Computed values

B at the symmetric (10-13)[1-210] tilt GB in Ru (hcp), 1.5 solute atoms per nm² | PBEsol (remark: the same calculation in r2SCAN missed its lab check) | ΔE_seg of the lowest-energy segregation site vs. the most stable bulk Ru site (negative = favourable): -2.07 eV